Relaxed structures from a DFT study of a C vacancy near the interface of Al2O3 on 4H-SiC(0001)

They can include metastable forms and reference structures, such as a clean host or a free molecule. Learned potentials proposed many of the starting structures, and made any amorphous part.

A periodic cell (Al100C149H8O162Si150, charge +1, net moment 1 μB), relaxed in HSE06:
569
Lattice="10.6706 11.0892 0 -11.5242 11.0892 0 0.2194 0.2714 24.2736" pbc="T T T"
C -3.356 11.879 0.126
C 7.739 11.878 0.129
C -0.781 3.077 0.229
C -3.791 3.739 0.218
C -4.618 6.65 0.228
C 0.429 8.206 0.206
C -5.52 9.621 0.187
C 5.573 9.62 0.188
C -1.208 14.166 0.232
C -4.221 14.829 0.218
C -7.252 15.522 0.186
C 3.847 15.52 0.184
C -5.051 17.739 0.232
C 0 19.291 0.211
C 0.046 0.084 0.293
C -7.675 7.509 0.284
C 3.421 7.513 0.297
C -2.428 8.907 0.254
C -8.518 10.472 0.277
C 2.582 10.475 0.284
C -0.378 11.175 0.292
C -6.36 12.602 0.324
C 4.737 12.601 0.328
C -2.857 19.994 0.258
C 2.205 2.33 0.377
C 1.281 5.233 0.372
C -1.645 5.974 0.431
C 1.779 13.42 0.378
C 0.855 16.319 0.373
C -2.074 17.062 0.433
Si -2.5 2.514 0.797
Si -6.366 6.185 0.772
Si 4.729 6.186 0.779
Si -4.211 8.396 0.796
Si 6.883 8.395 0.799
Si -5.048 11.349 0.808
Si 6.047 11.348 0.812
Si -2.927 13.604 0.797
Si 0.449 1.833 0.888
Si -3.374 5.443 0.907
Si 1.693 7.013 0.874
Si -7.185 9.204 0.908
Si 3.912 9.207 0.919
Si -10.233 9.893 0.887
Si 0.866 9.895 0.889
Si -2.105 10.675 0.858
Si 8.99 10.674 0.861
Si 0.024 12.924 0.89
Si -5.926 14.354 0.852
Si 5.172 14.353 0.852
Si -3.803 16.532 0.909
Si 1.268 18.099 0.871
Si 2.625 4.05 1.005
Si -1.191 7.697 0.988
Si -8.044 12.155 0.99
Si 3.053 12.157 0.996
Si 2.2 15.139 1.007
Si -1.62 18.784 0.993
Si -0.399 4.736 1.059
Si -0.826 15.825 1.061
C -2.506 2.518 2.729
C -6.369 6.223 2.709
C 4.727 6.223 2.716
C -4.198 8.437 2.716
C 6.897 8.436 2.719
C -5.063 11.385 2.728
C 6.033 11.383 2.731
C -2.933 13.609 2.729
C 0.483 1.801 2.782
C -3.372 5.468 2.792
C 1.741 6.967 2.782
C -1.223 7.706 2.845
C -7.215 9.204 2.781
C 3.882 9.206 2.791
C -10.191 9.923 2.779
C 0.907 9.923 2.782
C -2.081 10.666 2.758
C 9.014 10.665 2.759
C -8.06 12.146 2.833
C 3.036 12.146 2.84
C 0.058 12.89 2.785
C -5.93 14.357 2.756
C 5.168 14.356 2.756
C -3.801 16.559 2.794
C 1.315 18.056 2.777
C -1.652 18.794 2.847
C 2.608 4.024 2.853
C -0.387 4.739 2.889
C 2.183 15.113 2.853
C -0.814 15.829 2.89
Si -1.236 1.3 3.395
Si -2.109 4.231 3.432
Si -5.088 4.995 3.388
Si 3.038 5.758 3.418
Si -2.945 7.202 3.403
Si -5.92 7.947 3.357
Si 5.178 7.948 3.364
Si -8.918 8.69 3.412
Si 2.178 8.692 3.417
Si -0.805 9.441 3.418
Si -3.788 10.162 3.376
Si 7.308 10.161 3.38
Si -6.761 10.91 3.414
Si 4.336 10.912 3.421
Si -9.776 11.645 3.42
Si 1.32 11.644 3.428
Si -1.662 12.392 3.395
Si -4.64 13.117 3.366
Si 6.457 13.115 3.368
Si -7.619 13.877 3.437
Si 3.478 13.878 3.44
Si -2.536 15.323 3.435
Si -5.514 16.084 3.392
Si 2.612 16.849 3.416
Si -3.373 18.292 3.41
Si -1.233 20.529 3.419
Si 0.903 3.508 3.462
Si 0.052 6.476 3.459
Si 0.476 14.6 3.465
Si -0.374 17.568 3.462
C -1.233 1.303 5.296
C 0.906 3.51 5.338
C -2.097 4.246 5.319
C -5.084 4.999 5.286
C 3.036 5.744 5.314
C 0.05 6.472 5.336
C -2.947 7.211 5.297
C -5.926 7.952 5.267
C 5.168 7.953 5.275
C -8.914 8.691 5.304
C 2.179 8.69 5.315
C -0.805 9.441 5.31
C -3.791 10.167 5.277
C 7.303 10.165 5.281
C -6.776 10.911 5.3
C 4.319 10.913 5.306
C -9.77 11.647 5.308
C 1.324 11.641 5.322
C -1.66 12.396 5.295
C -4.649 13.124 5.275
C 6.449 13.122 5.276
C -7.629 13.87 5.321
C 3.467 13.87 5.322
C 0.48 14.602 5.338
C -2.524 15.339 5.32
C -5.511 16.089 5.29
C 2.611 16.836 5.308
C -0.375 17.566 5.336
C -3.374 18.303 5.302
C -1.231 20.531 5.306
Si 0.474 1.783 5.937
Si 2.614 4.013 5.938
Si -0.385 4.741 5.94
Si -3.377 5.487 5.917
Si -6.353 6.235 5.919
Si 4.746 6.234 5.922
Si 1.756 6.965 5.934
Si -1.241 7.711 5.91
Si -4.227 8.447 5.908
Si 6.871 8.446 5.918
Si -7.204 9.183 5.917
Si 3.893 9.189 5.923
Si 0.9 9.917 5.944
Si -2.09 10.674 5.916
Si 9.006 10.667 5.918
Si -5.07 11.4 5.909
Si 6.027 11.398 5.915
Si -8.061 12.14 5.925
Si 3.035 12.142 5.935
Si 0.046 12.878 5.943
Si -2.952 13.618 5.925
Si 8.146 13.612 5.925
Si -5.917 14.364 5.92
Si 5.179 14.363 5.918
Si 2.188 15.108 5.939
Si -0.81 15.838 5.943
Si -3.803 16.58 5.925
Si 1.332 18.059 5.944
Si -1.664 18.804 5.927
Si 0.477 21.01 5.93
C 0.48 1.784 7.821
C 2.613 4.012 7.828
C -0.383 4.742 7.827
C -3.366 5.495 7.8
C 4.741 6.236 7.813
C 1.75 6.956 7.834
C -1.242 7.71 7.801
C -4.226 8.449 7.796
C 6.864 8.45 7.807
C -7.208 9.187 7.813
C 3.88 9.197 7.817
C -2.088 10.677 7.801
C 9.004 10.67 7.804
C -5.08 11.399 7.794
C 6.015 11.398 7.801
C -8.062 12.145 7.81
C 3.027 12.145 7.816
C 0.052 12.878 7.822
C -2.958 13.622 7.812
C 8.142 13.617 7.814
C -5.917 14.372 7.811
C 5.182 14.37 7.805
C 2.188 15.109 7.823
C -0.81 15.842 7.822
C -3.796 16.59 7.808
C 4.321 17.327 7.808
C 1.33 18.053 7.826
C -1.664 18.81 7.804
C 0.481 21.005 7.814
C 0.897 9.897 7.86
Si -0.818 3.005 8.432
Si 4.324 4.508 8.443
Si -1.668 5.983 8.432
Si -4.642 6.724 8.441
Si 3.466 7.474 8.428
Si 0.455 8.167 8.377
Si 8.572 8.944 8.436
Si -2.525 8.955 8.41
Si -5.502 9.677 8.447
Si -8.488 10.423 8.448
Si -3.387 11.895 8.432
Si 7.71 11.888 8.437
Si -6.349 12.641 8.422
Si 4.744 12.644 8.427
Si -9.334 13.373 8.45
Si -1.246 14.111 8.431
Si 3.899 15.6 8.437
Si -2.09 17.092 8.441
Si 3.036 18.553 8.448
Si 0.044 19.28 8.449
Si -0.803 22.229 8.433
Si 1.324 5.22 8.459
Si 6.452 6.726 8.453
Si 5.591 9.678 8.459
Si 2.6 10.432 8.484
Si -0.375 11.154 8.463
Si 1.761 13.386 8.452
Si -4.215 14.88 8.457
Si 6.882 14.875 8.451
Si 0.9 16.33 8.459
O 0.383 7.89 10.157
C -0.827 2.996 10.31
C 4.318 4.507 10.346
C -1.645 6.007 10.311
C -4.629 6.724 10.324
C 6.439 6.726 10.34
C 3.409 7.488 10.312
C -2.488 8.957 10.282
C 8.562 8.954 10.313
C -0.387 11.185 10.325
C -3.411 11.887 10.325
C 7.69 11.885 10.332
C -6.351 12.656 10.294
C 4.756 12.674 10.296
C -1.271 14.124 10.299
C 3.906 15.601 10.332
C -2.084 17.118 10.312
C 3.028 18.55 10.343
C 0.051 19.27 10.342
C -0.797 22.217 10.316
C 1.32 5.223 10.381
C -5.5 9.668 10.352
C 5.573 9.672 10.367
C -8.485 10.436 10.353
C 2.619 10.477 10.368
C -9.329 13.386 10.365
C 1.766 13.408 10.36
C -4.211 14.905 10.378
C 6.902 14.906 10.368
C 0.895 16.319 10.365
Si 0.47 1.769 10.899
Si -0.422 4.722 10.949
Si 4.733 6.249 10.933
Si 1.74 6.945 10.904
Si -1.287 7.713 10.926
Si -7.213 9.177 10.947
Si 3.85 9.208 10.936
Si -2.088 10.69 10.884
Si 8.995 10.667 10.901
Si 0.031 12.909 10.906
Si -2.969 13.61 10.887
Si 8.128 13.603 10.893
Si -5.904 14.367 10.925
Si 5.201 14.378 10.917
Si 2.2 15.122 10.944
Si -0.85 15.845 10.933
Si 4.336 17.331 10.934
Si 2.626 4.015 10.962
Si -3.327 5.556 11.022
Si -4.213 8.436 10.976
Si 6.864 8.441 10.998
Si -5.12 11.397 10.97
Si 5.972 11.406 10.969
Si -8.034 12.162 10.951
Si 3.06 12.197 10.965
Si -3.752 16.654 11.032
Si 1.323 18.03 10.963
Si -1.675 18.832 10.954
Si 0.482 20.983 10.953
Si 0.989 10.366 11.42
H 0.491 1.729 12.374
H 4.67 6.253 12.422
H -0.01 12.912 12.38
H 4.322 17.312 12.424
O -0.547 4.647 12.528
O 1.643 7.17 12.484
O -1.28 7.942 12.543
O -2.069 10.728 12.526
O 9.078 10.733 12.534
O -0.962 15.769 12.516
O -3.119 5.747 12.645
O -4.155 8.31 12.573
O 6.904 8.302 12.595
O -7.326 9.259 12.597
O 3.74 9.252 12.601
O -5.344 11.434 12.599
O 5.769 11.458 12.606
O -7.887 12.244 12.631
O 3.259 12.299 12.639
O -3.08 13.513 12.555
O 8.023 13.539 12.557
O -5.912 14.27 12.601
O 5.209 14.303 12.591
O 2.374 15.132 12.626
O 1.411 17.985 12.624
O -1.78 18.999 12.608
O 0.471 20.787 12.598
O 2.794 4.018 12.656
O -3.541 16.82 12.659
Al -6.829 10.814 13.485
Al 4.265 10.871 13.48
Al -7.482 13.908 13.547
Al 3.628 14.012 13.54
Al -3.032 7.384 13.555
Al 2.157 8.476 13.618
Al -1.059 9.483 13.642
Al -3.42 18.522 13.551
Al -1.735 4.036 13.671
Al -1.989 12.179 13.716
Al 6.48 13.424 13.734
Al -2.155 15.209 13.667
Al 1.606 19.571 13.665
Al -1.363 20.517 13.682
Al 9.137 12.103 13.755
Al -4.61 13.446 13.751
Al 2.133 16.494 13.941
Al 2.61 5.215 14.079
O -0.766 2.576 14.152
O -1.211 13.726 14.153
O -0.687 11.126 14.386
O 10.464 11.097 14.425
O -3.363 3.749 14.572
O 2.872 6.956 14.626
O -2.407 8.835 14.594
O 0.544 8.941 14.558
O -8.353 10.109 14.596
O 2.762 10.138 14.556
O -3.574 12.117 14.598
O 7.535 12.104 14.598
O -6.376 12.97 14.633
O 4.721 13.026 14.629
O -3.783 14.869 14.576
O -2.821 19.985 14.616
O 3.516 15.467 14.736
O 2.457 18.153 14.724
O 3.968 4.271 14.784
Al 1.054 10.993 14.79
O 0.071 19.893 14.775
Al -10.015 10.966 14.87
O -9.502 12.69 14.892
O 1.56 12.707 14.87
O 1.258 4.458 15.002
O -1.346 5.185 15.036
O 0.843 15.615 14.958
Al 0.699 2.71 15.09
O -5.927 10.423 15.134
O 5.169 10.463 15.133
Al 0.277 13.863 15.06
O -1.752 16.323 15.053
O -3.494 6.787 15.239
O -3.898 17.905 15.236
Al -3.158 5.103 15.718
Al -3.551 16.228 15.721
Al -4.414 11.173 15.775
Al 6.696 11.177 15.786
Al 0.111 5.451 15.963
Al -0.279 16.559 15.98
Al -7.262 9.587 16.064
Al 3.836 9.617 16.05
Al -2.958 8.355 16.221
Al 4.317 12.451 16.239
Al -3.367 19.462 16.221
Al -6.783 12.441 16.259
O 0.922 6.919 16.433
Al 2.814 7.138 16.412
Al 4.013 15.459 16.424
Al 0.364 8.652 16.468
Al -7.069 15.437 16.473
Al 2.413 18.231 16.483
O -10.515 10.641 16.634
O 0.567 10.627 16.57
O -0.559 13.465 16.645
O 0.545 17.97 16.602
Al -0.049 19.695 16.608
O -0.134 2.366 16.67
O 2.287 8.855 16.744
O -6.562 7.98 16.828
O 4.506 7.983 16.79
O -8.781 8.86 16.848
O -5.296 15.44 16.786
O 5.805 15.441 16.759
O -3.724 9.996 16.88
O 7.377 10.004 16.897
O -5.122 12.453 16.897
O 5.973 12.458 16.895
O -7.614 11.09 17.027
O 3.466 11.1 17.005
O -1.37 8.479 17.092
O 3.615 13.838 17.134
O 3.215 5.517 17.227
O -7.475 13.827 17.165
O -1.816 19.533 17.156
O -2.208 5.045 17.307
O -2.635 16.144 17.319
O 2.822 16.602 17.267
Al -0.191 11.994 17.529
Al 0.241 0.907 17.579
O 0.343 4.724 17.633
O -0.077 15.783 17.635
O -3.794 7.433 17.71
Al -4.666 14.01 17.714
Al 6.422 14.016 17.706
O -4.239 18.524 17.707
Al -1.055 3.557 17.771
Al 1.907 10.393 17.826
Al -1.478 14.642 17.761
Al -9.165 10.412 17.856
O -2.985 13.7 18.087
O 8.105 13.704 18.097
Al -5.462 7.766 18.207
Al 5.618 7.765 18.179
Al 1.884 5.13 18.428
Al -2.466 6.44 18.361
O -9.674 12.15 18.387
O 1.414 12.126 18.353
Al 1.455 16.231 18.421
Al -2.889 17.554 18.362
O -1.436 11.214 18.523
O 0.595 9.063 18.614
O 9.658 11.216 18.558
Al -8.249 13.162 18.605
Al 2.831 13.161 18.568
O 0.159 20.129 18.631
Al -3.96 10.303 18.672
Al 7.134 10.292 18.684
Al -1.187 9.052 18.936
O -5.537 9.466 18.887
O 5.551 9.459 18.871
Al -1.621 20.134 18.988
O 2.37 3.526 19.207
O 1.936 14.606 19.196
O -0.471 2.623 19.259
O 2.747 9.908 19.273
O -8.386 9.964 19.346
O -0.898 13.707 19.254
O -1.277 7.223 19.387
Al -2.363 12.532 19.398
Al 8.719 12.536 19.409
O -5.362 14.534 19.371
O 5.732 14.536 19.365
O -1.708 18.31 19.423
O -5.727 6.448 19.518
O 5.345 6.445 19.5
O -4.141 11.887 19.54
O 6.941 11.881 19.546
O -6.919 12.252 19.496
O 4.161 12.255 19.482
O -2.887 9.294 19.594
O 8.197 9.288 19.62
O 1.7 6.411 19.665
Al -6.779 10.442 19.681
Al 4.318 10.449 19.662
O 1.273 17.499 19.685
O -2.96 5.49 19.769
Al 1.777 8.416 19.843
O -3.402 16.596 19.768
Al 1.36 19.49 19.846
Al -5.056 16.196 19.948
Al -4.62 5.101 19.956
Al 1.003 2.831 20.141
Al 0.575 13.919 20.136
Al -5.611 13.129 20.471
Al 5.476 13.131 20.465
O -7.72 8.104 20.625
O 3.334 8.085 20.666
Al -1.655 6.293 20.916
Al -2.099 17.371 20.931
O -0.889 9.683 20.969
O 1.098 12.444 21.045
O -1.316 20.772 20.972
Al -6.662 6.875 21.068
Al 4.428 6.872 21.057
O -10.01 12.45 21.056
O 0.685 4.182 21.205
O -1.901 12.223 21.201
O 9.183 12.23 21.209
O 0.257 15.261 21.21
Al 1.517 5.812 21.427
Al -2.58 9.185 21.399
Al 8.512 9.18 21.422
O -6.587 10.305 21.444
O 4.499 10.299 21.426
Al 1.082 16.893 21.434
O 1.366 9.149 21.516
Al -0.36 11.332 21.501
Al 10.721 11.339 21.506
O 0.945 20.17 21.527
O 3.425 5.454 21.606
O -7.108 13.634 21.616
O 3.992 13.633 21.615
O 3.001 16.547 21.61
O -0.055 6.863 21.71
O -2.809 7.396 21.701
O -0.502 17.926 21.735
O -3.245 18.481 21.721
O -4.644 5.141 21.787
O -4.317 13.418 21.794
O 6.777 13.423 21.79
O -5.084 16.227 21.784
O -5.363 7.864 21.858
O 5.721 7.86 21.852
O -1.843 4.702 22.02
O -3.834 10.349 21.963
O 7.255 10.348 21.974
O -2.279 15.779 22.02
Al -8.069 9.319 22.051
Al 3.022 9.322 22.064
Al -8.545 12.525 22.145
Al 2.555 12.525 22.144
Al -3.262 12.019 22.382
Al 7.822 12.021 22.387
Al -3.433 3.953 22.525
Al -0.01 8.547 22.518
Al -5.346 9.582 22.497
Al 5.738 9.58 22.496
Al -3.868 15.039 22.525
Al -0.438 19.61 22.53
Al -4.2 6.781 22.573
Al -7.581 15.146 22.63
Al 3.515 15.146 22.631
Al -4.643 17.866 22.577
Al -0.254 4.222 22.748
Al -0.686 15.309 22.749
O -7.558 8.053 23.147
O -1.746 9.145 23.13
O -8.337 10.957 23.05
O 2.776 10.962 23.06
O -2.171 20.233 23.135
O 2.607 2.815 23.195
O 1.222 5.277 23.231
O 3.538 8.066 23.165
O -11.137 11.44 23.154
O -0.031 11.441 23.153
O 2.184 13.9 23.196
O 0.8 16.354 23.234
H -6.165 12.868 23.505
H 4.928 12.866 23.508
H -1.373 6.292 23.617
H -1.803 17.38 23.619
